At the HSE06 hybrid DFT level, BaHgO₂ in R3̄m shows an E_f of -1.7 eV per atom.
According to r2SCAN meta-GGA, AgPbO₂ in R3̄m has a magnetization M of 0.0 μ_B/atom.
At the r2SCAN meta-GGA level, TlEr₂In₃O₉ in P6₃cm shows a rigidity modulus of 51 GPa and a Young's modulus of 138 GPa.
According to GGA-PBE, perovskite CaPdH₃ has a magnetization M of 0.0 μ_B/atom.
According to Boltzmann equation in PET-MAD, on a structure that the potential relaxed and DFT didn't, PtAlF₇ in Imma (temperature: 300) has a MLIP-BTE ⟨κ_lat⟩ at 300 K of 3.23 W m-1 K-1, a largest eigenvalue of the κl tensor at 300 K (MLIP + BTE) of 3.98 W m-1 K-1, a LTC in the most thermally resistive direction at 300 K from the phonon Boltzmann equation with MLIP force constants of 1.84 W m-1 K-1, a lattice thermal conductivity anisotropy ratio κ_max/κ_min at 300 K (BTE, machine-learned potential) of 2.16, a directionally averaged lattice thermal conductivity κL of the isotopically pure crystal at 300 K from the phonon BTE with an ML potential of 3.24 W m-1 K-1 and a mean relative phonon linewidth at 300 K (BTE, machine-learning potential) of 2.9 %.
At the r2SCAN meta-GGA level, Ag2Os3O9 in Im-3 shows an E_f of -0.8 eV per atom.
At the r2SCAN meta-GGA level, Ba₃Zn₂As₂O₂ in R3̄m shows a calculated smallest direct band-gap energy Eg,dir of 1.19 eV.
At the r2SCAN+rVV10 level, SrTa₂Cl₁₂ in P4/nbm shows a volume per atom of 28 Å³ per atom.
At the optB86b-vdW level, CdSnI₄ in R3̄m shows a magnetization M of 0.0 μ_B/atom.
At the r2SCAN meta-GGA level, full-Heusler LuPd₂Pb shows an E_f of -0.7 eV per atom.
When SnSe (Pnma) is measured, the density is 6.18 g/cm³ (theoretical (fully dense) density). At the vdW-DF-cx level, β-SnSe shows a crystallographic density Dx of 6.35 g/cm³ and an energy relative to competing phases of 7 meV/atom.
According to HSE06 hybrid DFT, Tl₂VO₂F₃ in Cm has a calculated smallest direct band-gap energy Eg,dir of 3.90 eV.
At the r2SCAN+rVV10, from the optical spectrum level, PtTeI in Pmmn shows a conduction-electron plasma energy of 4.44 eV.
At the r2SCAN+rVV10 level, Pb₂InTe₃ in P3̄m1 shows an E_f of -0.4 eV per atom.
At the r2SCAN meta-GGA level, Na₃AsS₄ in R3c shows a magnetization M of 0.0 μ_B/atom.
At the r2SCAN meta-GGA level, Na₂Sr(CO₃)₂ in P1 shows a crystallographic density Dx of 2.93 g/cm³, an energy relative to competing phases of 44 meV/atom and a cohesion energy of 5.39 eV per atom.
According to r2SCAN+rVV10, MnZn₂P₂ in P3̄m1 has a crystallographic density Dx of 4.94 g/cm³, an energy relative to competing phases of 66 meV/atom and a cohesion energy of 3.08 eV per atom.
According to r2SCAN meta-GGA, Sr₂TaO₃N in Immm has an electron effective mass of 0.30 m0.
At the HSE06 hybrid DFT level, Sn₆SiO₈ in F4̄3m shows a magnetization M of 0.0 μ_B/atom.
At the r2SCAN+rVV10 level, CoAl₃Te in P4/nmm shows an E_f of -0.3 eV per atom.
According to GGA-PBEsol, CaYPd₄Au₂ in I4/mmm has a volume per atom of 17 Å³ per atom.
According to r2SCAN meta-GGA, CsF3 in Cmcm has a crystallographic density Dx of 4.05 g/cm³, an energy relative to competing phases of 12 meV/atom and a cohesion energy of 2.40 eV per atom.
At the r2SCAN+rVV10 level, Sc₇IrCl₁₂ in R3̄ shows a volume per atom of 23 Å³ per atom.
At the r2SCAN meta-GGA level, C15 TaV₂ shows a magnetization M of 0.0 μ_B/atom.
At the r2SCAN with independent particles and G0W0's gap, at 315 nm level, La₂TiO₄S in Imm2 shows a double refraction at 315 nm (if that is longer than the direct-gap wavelength) of 0.116 and a real part of the refractive index at 315 nm (provided the direct gap exceeds the photon energy) of 2.25.
According to r2SCAN meta-GGA, YbClF in P4/nmm has a dn_avg/dP of 19.65 10⁻³ per GPa, a largest stress-optical coefficient of 13.52 per TPa and a highest AO figure of merit for longitudinal acoustic waves of 33.4 10⁻¹⁵ s³/kg.
According to r2SCAN, for the best-conducting or the mean polarisation, Y₅PdTe₄ in I4/m (remark: above a zero of ε1 at 1.52 eV that is too damped to count) has a lowest plasmon resonance energy (max-conductivity or avg. polarization) of 15.67 eV.
According to r2SCAN+rVV10, LaBiO₂Se in I4mm has a magnetization M of 0.0 μ_B/atom.
According to GGA-PBEsol, Li15Mg6Cu15Sb4 in P-3m1 has a magnetization M of 0.0 μ_B/atom.
According to r2SCAN meta-GGA, CsCuMgS₂ in I4̄m2 has a magnetization M of 0.0 μ_B/atom.
At the r2SCAN+rVV10 level, NaNbOF₄ in C2 shows a volume per atom of 15 Å³ per atom.
At the vdW-DF3-opt2 level, GaOI in Pca2₁ shows a calculated Eg of 0.6 eV.